Task: estimate the HSE06 result for polar orthorhombic (Pca21) HfO$_{2}$ with Lu on 12.5% of the cation sites and compensating vacancies on 3.12% of the O sites (stress-free, one quasi-random Hf28Lu4O62 cell) (remark: not checked against measurements).
Answer: one third of the trace of the optical dielectric tensor 4.29

Task: estimate the GGA-PBEsol result for Mo_6 on TiN(111) whose next N layer is fully replaced by O (lowest form found, unreacted with the surface) (remark: the same calculation in r2SCAN+rVV10 missed its lab check; an idealized termination).
Answer: E$_{b}$/n relative to isolated adatoms (positive = attractive) 0.72 eV, energy cost of splitting off one atom as an isolated adatom 1.48 eV, formation energy per atom relative to the bulk metal 2.41 eV, E$_{b}$/n relative to isolated gas-phase atoms (positive = bound) 4.71 eV, fragmentation energy, N → 4 + 2 atoms, both fragments adsorbed 2.86 eV and fragmentation energy, N → 3 + 3 atoms, both fragments adsorbed 3.33 eV